First-principles data

MoCl4 on Al/Mo(321) at an Al precoverage of 5.4 atoms/nm², surface cell area 1.11 nm² / RPBE//rev-vdW-DF2 (remark: the same calculation in rev-vdW-DF2 missed its lab check on clean surfaces; it may split as it lands; an adsorbed state may be short-lived) / E_ads − E_ads(clean surface), positive if weaker: 1.16 eV
CH3OH coadsorbed with acac on Ru(10-15) (acac preadsorbed at 1.8 nm⁻²), 1.69 nm² cell, acac: acetylacetonate / rev-vdW-DF2 (remark: this method missed its lab check on clean surfaces; the clean surface's cell may differ in width) / E_ads − E_ads(clean surface), positive if weaker: -0.46 eV